silicon, S–F complex (S_Si–F_i), charge +1, C1 symmetry, atom: the defect's S, with 3 Si and 1 F as neighbours; DFT (r2SCAN); on-site force constant (stiffest axis, with all other atoms held): 10.5 eV/Å²; on-site force constant (middle axis, with all other atoms held): 10.0 eV/Å²; on-site force constant (softest axis, with all other atoms held): 7.92 eV/Å²
α-quartz SiO2 (P3221), B on Si's site next to P on Si's site, charge 0, C1 symmetry, atom: the defect's B, with 3 O as neighbours; DFT (r2SCAN); on-site force constant (stiffest axis, with all other atoms held): 50.3 eV/Å²; on-site force constant (middle axis, with all other atoms held): 47.8 eV/Å²; on-site force constant (softest axis, with all other atoms held): 10.1 eV/Å²